At the B3LYP level, AgLaNb2O7 [I-4m2] shows a calculated band gap of 2.7 eV.
According to DFT (PBEsol), NbW2MoTe8 [Pmm2] has a calculated band gap of 0.0 eV.
According to GW (G₀W₀@LDA), strontium titanium oxide [R3m] has a calculated band gap of 3.5 eV. When SrTiO3 (Pm-3m) is measured, the band gap is 3.22 eV.
At the revPBE level, Sc2BiAlO6 [R3] shows a calculated band gap of 2.6 eV.
According to rev-vdW-DF2, ZnSn3O4 [P4mm] has a calculated band gap of 1.2 eV.
According to PBE+D3(BJ), HfV4S5Se5 [P3m1] (at 4 GPa) has a calculated band gap of 0.0 eV.
At the DFT (PBE) level, barium aluminum tantalate [P4/mmm] (+5.4% [100]/[001] shear strain) shows a calculated band gap of 0.9 eV.
According to DFT (PBE), ScFe3Mn3Sn6 [P6mm] (+1.5% biaxial (0001) strain at constant perpendicular cell length) has a calculated band gap of 0.0 eV.